First-principles data

With r2SCAN meta-GGA, we obtain for Ag$_2$SiTe$_2$Se [Cmc2$_1$] an average volume per atom of 28.4 Å³/atom.
With r2SCAN meta-GGA, we obtain for LiSc3O4 [I4/mmm] a magnetization M of 0.00 μB per atom.